Simulation summary

When Rb4SrF6 [R-3c] is calculated with r2SCAN shifted to the HSE06 gap, the refractive index at 589 nm (across c) is 1.43 and the refractive index at 589 nm (along c) is 1.44.